Calculations on intermetallic Ti₆IrPd in P6̄m2, No. 187 with PBEsol yield a ΔEf of -0.3 eV per atom.

With r2SCAN, we obtain for Ge₂BiGaTe₅ in P3m1, No. 156 (remark: doubtful: it includes the strain energy of another functional's geometry) a ΔEf of -0.1 eV per atom.